Computed values

amorphous SiO2 with 4.1 OH per nm², band of the Hf-O stretch of OH bonded to Hf (one mode per cell) at the reacting site after the step (O)2Hf(NEtMe)2* + H2O → (O)2Hf(NEtMe)(OH)* + HNEtMe (earlier: Hf(NEtMe)4 binds at O-H and loses NEtMe as HNEtMe, then the grafted group loses NEtMe as HNEtMe to another O-H), 1.5 nm² cell; rev-vdW-DF2 (remark: one small patch, and a learned potential made the glass; the product may have lower forms); mean length of the bonds involved in the stretch 1.934 Å